crystal & space group & system & method & remark & m$_{e}$* [m0] & observed \\
\hline
wurtzite AlSb & P6$_{3}$mc & -1.5% isotropic strain within the (0001) plane & DFT (LDA) & - & 0.28 & unstrained AlSb (zincblende, F-43m): electron mass 0.29 m_e (conductivity) \\
ordered Sn$_{0.125}$Si$_{0.875}$C & P3m1 & - & DFT (r2SCAN) & - & 0.38 & - \\
W4S7Se & P3m1 & +1% biaxial strain in the (0001) plane, other dimensions held & PBE+D3(BJ) & doubtful & 0.45 & - \\
Sn2GeSi3N8 & Pm & +2.4% uniaxial strain along [001], other dimensions held & DFT (PBE) & doubtful: the cell isn't fully relaxed & 0.31 & - \\
alpha-GeSe & Pnma & - & DFT (LDA) & doubtful: it relaxed to a cell whose proportions differ from the given one's by over 8% & 0.17 & - \\
Sr2HfZrO6 & Amm2 & - & DFT (PBEsol) & - & 0.66 & - \\
Sc$_{2}$LaAlO$_{6}$ & R3 & same cell size and shape as Sc$_{2}$InAlO$_{6}$ & DFT (PBEsol) & - & 2.28 & - \\
ordered Si$_{0.25}$Ge$_{0.75}$O$_{2}$ & Immm & -1% isotropic strain within the (001) plane & DFT (PBE) & - & 0.28 & - \\
chalcopyrite ZnSiSb$_{2}$ & - & - & DFT (PBE) & - & 0.02 & - \\
Al$_{2}$Ga$_{2}$SbAs$_{3}$ & Pm & - & vdW-DF-cx & - & 0.08 & - \\
RbBr2I & P4/mmm & - & DFT (PBEsol) & doubtful & 0.15 & - \\
ordered Sn$_{0.5}$Si$_{0.5}$O$_{2}$ & P2 & [010] axis strained uniaxially by -0.75% & DFT (PBEsol) & - & 0.48 & - \\
SnTe & - & sheet & DFT (PBE) & doubtful & 0.14 & - \\
monoclinic HfO$_{2}$ & P2$_{1}$/c & under biaxial strain of +2% in the (001) plane, other dimensions fixed & DFT (PBEsol) & - & 1.54 & - \\
tetragonal ZrO$_{2}$ & - & +3% [110] uniaxial strain, lateral dimensions fixed & DFT (PBEsol) & - & 0.74 & - \\
InF$_{3}$ & Pm-3m & - & DFT (PBEsol) & - & 0.40 & - \\
Na2CO3 & C2/m & - & revPBE+D3(BJ) & - & 0.64 & - \\
ZnTe & P63mc & - & DFT (PBE) & - & 0.08 & ZnTe (F-43m): electron mass 0.124 m_e \\
Hf$_{3}$S$_{4}$Se$_{2}$ & - & atomically thin sheet, under an in-plane biaxial strain of -1.5% & DFT (PBEsol) & doubtful & 0.36 & - \\
cubic perovskite CsPbBr$_{3}$ & - & +1.6% [111] uniaxial strain, lateral dimensions fixed & GLLB-SC & - & 0.26 & - \\
marcasite FeS$_{2}$ & - & - & DFT (PBE) & - & 1.48 & - \\
BaPbHf$_{2}$O$_{6}$ & P4/mmm & - & LDA+U & doubtful & 0.84 & - \\
PbTiO$_{4}$ & Cmmm & - & PW91 & - & 0.29 & - \\
Si$_{2}$GeO$_{6}$ & C222 & [100] axis strained uniaxially by +1% & PBEsol+D3 & - & 1.70 & - \\
SnPbO$_{3}$ & Amm2 & -2.4% isotropic strain within the (001) plane & DFT (LDA) & - & 0.29 & - \\
Sc$_{2}$O$_{3}$ & R-3c & - & DFT (PBEsol) & - & 1.59 & - \\
Mo$_{2}$SSe$_{2}$Te & Cm & [001] axis strained uniaxially by +2.4% & PBE+D3(BJ) & - & 0.64 & - \\
tetragonal ZrOS & P4/nmm & -2.4% isotropic strain within the (110) plane & DFT (LDA) & - & 0.40 & - \\
InGa3S4 & P3m1 & - & PBE+D3(BJ) & - & 0.18 & - \\
Si$_{2}$As$_{3}$PO$_{14}$ & P1 & -2% isotropic strain within the (001) plane & RPBE & - & 0.51 & - \\
Y$_{6}$ScAlN$_{8}$ & C2/m & - & RPBE & doubtful: the gap is so narrow that the bands may be inverted & 0.20 & - \\
Mg$_{2}$CdZn$_{5}$O$_{8}$ & Cm & under biaxial strain of +1% in the (001) plane, other dimensions fixed & DFT (r2SCAN) & - & 0.23 & - \\